First-principles data

r2SCAN gives an O vacancy with added H near the interface of amorphous HfO2 on amorphous SiO2 (2.7 Å into the amorphous HfO2 from interface 1) (remark: one site in one model; includes a wider rearrangement of the stack; a lower structure may be missing; not checked against measurements) a binding energy (positive if bound) relative to interstitial H 3.8 Å into the amorphous HfO2 (Fermi level at mid-gap of amorphous HfO2) of -0.29 eV.